First-principles data

* SiO2 on the polar faces of 4H-SiC (model 3), O atom (bonded to 2 Si at 1.61 to 1.63 Å with an angle of 142°; 5.7 Å into the amorphous SiO2 from the interface at the Si face (0001) of 4H-SiC) in a stack: PBEsol ΔSCF on HSE06 geometries (remark: atoms' shifts narrowly missed their lab check; one small model of the interface) core-level O 1s binding-energy shift (relative to the mean line inside the amorphous SiO2) 0.00 eV, initial-state part of the O 1s shift (relative to the mean line inside the amorphous SiO2) 0.01 eV, final-state (screening) part of the O 1s shift (relative to the mean line inside the amorphous SiO2) -0.01 eV
* In–P oxidation by Br2(aq) in InP modeled as the InCl2(H2O)-PH2 cluster, 3 additional explicit water molecules, 1 M etchant, stepwise oxidation: PBE0-D3(BJ)/SMD//B3LYP-D4 (remark: this method missed its lab check; the vibrations don't confirm a saddle; includes the metal's uptake of water; the metal may hold too few waters) Gibbs energy of the second transition state relative to the separated reactants (In-P breaks, 25 °C) -136.5 kJ/mol
* reaction SO(OH)(g) + e⁻ → SO⁻(g) + OH(g): B2GP-PLYP-D3(BJ)//ωB97X-D3(BJ) (remark: not checked against measurements) thermochemical threshold energy at 0 K 1.76 eV
* rutile tantalum dioxide (space group P4_2/mnm), r²SCAN geometry: PBEsol + Boltzmann transport with a constant mean free path (remark: the same calculation in r2SCAN missed its lab check; the lattice has imaginary phonons at 295 K in one or more functionals; so anisotropic that a polycrystal's value can lie far from the mean) apparent carrier density from the size of the mean Hall coefficient at 295 K 3.75 ×10²² cm⁻³, Hall mobility at 295 K per nm of mean free path 1.46 cm²/(V s)
* nickel monosilicide (space group Pnma), free-standing [001] NW (diameter 0.74 nm), 20 atoms/cell, cell formula Ni10Si10: PBEsol on rescaled r2SCAN geometries (remark: partly reconstructed from the ideal cut) density of states at the Fermi level 0.600 states/(eV atom)
* adsorbate-free Ge(100) reconstructed p(2×2) with buckled dimers, reaction SiMe3(NMe2) → SiMe3* + NMe2* (dissociative adsorption), 1.28 nm² surface cell: HSE06-D3(BJ)//r2SCAN+rVV10 (remark: r2SCAN+rVV10 missed its lab check on barriers) activation barrier (from the adsorbed state) 1.37 eV, transition-state energy (relative to the separated reactants) -0.17 eV, reverse barrier 1.44 eV, overall barrier (largest rise from any state to a later one) 1.37 eV
* silicon, C(Si)-v(Si) pair, defect charge -2, near-Cs geometry, strictly C1: PBEsol at r2SCAN's lattice (remark: the ground state's spin is unsure) mean distance from C to 3 Si neighbours (for the defect's C, 64-site cell, one k-point) 1.876 Å
* a free-standing (011) film of 8 cation layers cut from polar orthorhombic (Pca21) HfO2, polar axis c, with 1 × (NH2⁻ added on the positive face and H⁺ added on the negative face) per 37 Å² cell: r2SCAN+rVV10 (remark: not checked against measurements; sensitive to the arrangement of H) vacuum level at the polarization's positive face minus that at its negative face 0.96 eV